Simulation summary

When an In atom (bonded to 5 O; 3.41 Å from the defect) at interstitial H (charge -1; as a hydroxyl; nearest metals Zn at 2.5 Å, Zn at 2.6 Å, Zn at 2.7 Å, Zn at 2.7 Å and Zn at 2.8 Å) in amorphous In-Zn oxide (In:Zn = 1:3) is calculated with r2SCAN (remark: not checked against measurements; a learned potential made the glass; it may ionize in a larger cell; metals trap two of the electrons, and in HSE06 such forms are almost never as stable as charge +1; includes a lasting rearrangement of the glass; without the cell's charged background, about 0.2 eV higher per unit of positive charge; with the core hole its sign may differ), the initial-state In 1s binding-energy shift (relative to its element's mean in the defect-free film) is -0.38 eV and the initial-state In 1s binding-energy shift (relative to the same atom without the defect) is -0.04 eV. When an In atom (neighbours O at 2.09, 2.17, 2.18, 2.20, 2.24 and 2.30 Å; nearest metal Ga at 3.13 Å) in non-crystalline In–Ga–Zn oxide with [In]:[Ga]:[Zn] = 4:1:1 (non-defective cell, melt-quench realization 5) is calculated with r2SCAN (remark: not checked against measurements; a learned potential made the glass), the initial-state In 1s binding-energy shift (relative to its element's mean in the defect-free film) is 0.10 eV. When an In atom (with a share of the trapped electrons; neighbours O at 2.14, 2.16, 2.33 and 2.48 Å; nearest metal In at 2.90 Å; 4.56 Å from the defect) at interstitial H (charge -1; as a hydroxyl; nearest metals Ga at 2.4 Å, In at 2.4 Å, In at 2.5 Å, In at 2.7 Å and In at 3.5 Å) in amorphous indium-gallium oxide (3:1 In:Ga) is calculated with r2SCAN (remark: not checked against measurements; a learned potential made the glass; metals trap two of the electrons, and in HSE06 such forms are almost never as stable as charge +1; includes a lasting rearrangement of the glass; without the cell's charged background, about 0.2 eV higher per unit of positive charge; with the core hole its sign may differ), the initial-state In 1s binding-energy shift (relative to its element's mean in the defect-free film) is 0.44 eV and the initial-state In 1s binding-energy shift (relative to the same atom without the defect) is -0.25 eV. We ran r2SCAN on an In atom (bonded to 5 O and 1 H; to 6 O without the defect; 2.12 Å from the defect) at an O vacancy holding one H (charge +1; as H on metal; the missing O was bonded to 2 In and 2 Ga; nearest metals In at 1.9 Å, Ga at 2.0 Å, In at 2.1 Å, Ga at 2.9 Å and Ga at 3.6 Å) in amorphous indium-gallium oxide (2:1 In:Ga) (remark: not checked against measurements; a learned potential made the glass; includes a lasting rearrangement of the glass; without the cell's charged background, about 0.2 eV higher per unit of positive charge; with the core hole its sign may differ) and found that its initial-state In 1s binding-energy shift (relative to its element's mean in the defect-free film) is -0.07 eV and its initial-state In 1s binding-energy shift (relative to the same atom without the defect) is 0.33 eV. We ran r2SCAN on an In atom (bonded to 7 O; 3.31 Å from the defect) at an O vacancy (charge +2; the missing O was bonded to 2 In and 1 Ga; nearest metals In at 1.9 Å, In at 2.3 Å, Ga at 2.6 Å, Ga at 3.1 Å and In at 3.2 Å) in amorphous In-Ga oxide (In:Ga = 1:1) (remark: not checked against measurements; a learned potential made the glass; without the cell's charged background, about 0.2 eV higher per unit of positive charge; with the core hole its sign may differ) and found that its initial-state In 1s binding-energy shift (relative to its element's mean in the defect-free film) is -0.09 eV and its initial-state In 1s binding-energy shift (relative to the same atom without the defect) is 0.12 eV. When an In atom (bonded to 5 O; 3.57 Å from the defect) at interstitial H (charge -1; as a hydroxyl; nearest metals Zn at 2.2 Å, Zn at 2.4 Å, Zn at 2.5 Å, In at 3.0 Å and In at 3.1 Å) in non-crystalline In–Ga–Zn oxide with [In]:[Ga]:[Zn] = 3:2:1 is calculated with r2SCAN (remark: not checked against measurements; a learned potential made the glass; the structure isn't a minimum in HSE06; it may ionize in a larger cell; metals trap two of the electrons, and in HSE06 such forms are almost never as stable as charge +1; without the cell's charged background, about 0.2 eV higher per unit of positive charge; with the core hole its sign may differ), the initial-state In 1s binding-energy shift (relative to its element's mean in the defect-free film) is -0.24 eV and the initial-state In 1s binding-energy shift (relative to the same atom without the defect) is -0.07 eV. When an In atom (bonded to 6 O; 2.80 Å from the defect) at interstitial H (charge +1; as a hydroxyl; nearest metals Ga at 2.5 Å, Ga at 2.6 Å, Ga at 2.6 Å, Zn at 2.7 Å and In at 2.8 Å) in non-crystalline In–Ga–Zn oxide with [In]:[Ga]:[Zn] = 2:3:1 is calculated with r2SCAN (remark: not checked against measurements; a learned potential made the glass; without the cell's charged background, about 0.2 eV higher per unit of positive charge; with the core hole its sign may differ), the initial-state In 1s binding-energy shift (relative to its element's mean in the defect-free film) is -0.02 eV and the initial-state In 1s binding-energy shift (relative to the same atom without the defect) is -0.17 eV. When an In atom (bonded to 6 O; 3.69 Å from the defect) at interstitial H (charge -1; as H on metal; nearest metals Ga at 1.6 Å, In at 1.9 Å, Ga at 2.9 Å, Ga at 3.3 Å and In at 3.6 Å) in amorphous indium-gallium oxide (1:2 In:Ga) is calculated with r2SCAN (remark: not checked against measurements; a learned potential made the glass; usually not the lowest form at this charge; without the cell's charged background, about 0.2 eV higher per unit of positive charge; with the core hole its sign may differ), the initial-state In 1s binding-energy shift (relative to its element's mean in the defect-free film) is 0.22 eV and the initial-state In 1s binding-energy shift (relative to the same atom without the defect) is 0.04 eV. When an In atom (bonded to 6 O; 3.86 Å from the defect) at an O vacancy holding one H (charge -1; as H on metal; the missing O was bonded to 4 Zn; nearest metals Zn at 1.8 Å, Zn at 1.9 Å, Zn at 2.1 Å, Zn at 2.1 Å and Ga at 3.5 Å) in amorphous In-Ga-Zn oxide (In:Ga:Zn = 5:1:6) is calculated with r2SCAN (remark: not checked against measurements; a learned potential made the glass; it may ionize in a larger cell; metals trap two of the electrons, and in HSE06 such forms are almost never as stable as charge +1; without the cell's charged background, about 0.2 eV higher per unit of positive charge; with the core hole its sign may differ), the initial-state In 1s binding-energy shift (relative to its element's mean in the defect-free film) is -0.16 eV and the initial-state In 1s binding-energy shift (relative to the same atom without the defect) is 0.42 eV. When an In atom (bonded to 7 O; to 6 O without the defect; 3.81 Å from the defect) at an O vacancy holding two H (charge 0; as two H on metals; the missing O was bonded to 1 Ga and 3 Zn; nearest metals Zn at 1.9 Å, Zn at 2.0 Å, Zn at 2.5 Å, Ga at 3.2 Å and Zn at 3.3 Å) in amorphous In-Ga-Zn oxide (In:Ga:Zn = 2:1:3) is calculated with r2SCAN (remark: not checked against measurements; a learned potential made the glass; with the core hole its sign may differ), the initial-state In 1s binding-energy shift (relative to its element's mean in the defect-free film) is 0.38 eV and the initial-state In 1s binding-energy shift (relative to the same atom without the defect) is 0.19 eV. When an In atom (with a share of the trapped electrons; neighbours O at 2.11, 2.16, 2.16 and 2.20 Å; nearest metal Zn at 2.58 Å; 2.67 Å from the defect) at interstitial H (charge -1; as a hydroxyl; nearest metals Ga at 2.5 Å, In at 2.6 Å, In at 2.7 Å, Zn at 2.8 Å and In at 2.8 Å) in non-crystalline In–Ga–Zn oxide with [In]:[Ga]:[Zn] = 3:1:1 is calculated with r2SCAN (remark: not checked against measurements; a learned potential made the glass; it may ionize in a larger cell; metals trap two of the electrons, and in HSE06 such forms are almost never as stable as charge +1; without the cell's charged background, about 0.2 eV higher per unit of positive charge; with the core hole its sign may differ), the initial-state In 1s binding-energy shift (relative to its element's mean in the defect-free film) is 0.15 eV and the initial-state In 1s binding-energy shift (relative to the same atom without the defect) is 0.09 eV. We ran r2SCAN on an In atom (bonded to 4 O; to 5 O without the defect; 2.57 Å from the defect) at an O vacancy (charge 0; the missing O was bonded to 1 In and 3 Zn; nearest metals Zn at 1.7 Å, Zn at 1.9 Å, Zn at 2.0 Å, In at 2.6 Å and Zn at 3.1 Å) in amorphous indium-zinc oxide (1:5 In:Zn) (remark: not checked against measurements; a learned potential made the glass; it may ionize in a larger cell; with the core hole its sign may differ) and found that its initial-state In 1s binding-energy shift (relative to its element's mean in the defect-free film) is 0.27 eV and its initial-state In 1s binding-energy shift (relative to the same atom without the defect) is 0.32 eV.